Simulation summary

We ran r2SCAN on Cl replacing Ni at the (110) twin boundary in NiSi with the MnP structure (substitutional at a Ni site 2.7 Å from the GB plane, one solute per 0.68 nm²) (remark: not checked against measurements) and found that its segregation energy from a substitutional site in bulk NiSi (negative if bound) is -0.70 eV.